Formula	Space group	Case	Method	Energy relative to the P63mc order [meV/atom]
GaAl2Sb3	P3m1	P3m1 order with 17% unlike pairs	r²SCAN+D4	-1.009